Q: What does r2SCAN+rVV10 give for monoclinic P21/c HfO₂ with 3.12% cation-site Ca doping and 1.56% of O sites vacant for charge compensation (coherent with the (111) plane of the polar phase at 0% biaxial strain, in its own most stable orientation, one SQS supercell (Hf₃₁CaO₆₃)) (remark: the monoclinic phase is strongly distorted)?
A: The density (ρ) is 9.761 g/cm³ and the effective phonon frequency of the polar modes is 266 1/cm.

Q: What does r2SCAN+rVV10 give for Yb-substituted polar orthorhombic HfO₂ with Yb on 18.8% of cation sites and 4.69% of the O sites vacant to compensate it (zero external stress, random alloy modelled by one Hf₂₆Yb₆O₆₁ SQS) (remark: the polar phase is strongly distorted; a more distorted form of the stress-free polar phase is lower)?
A: The density (ρ) is 10.235 g/cm³ and the effective phonon frequency of the polar modes is 269 1/cm.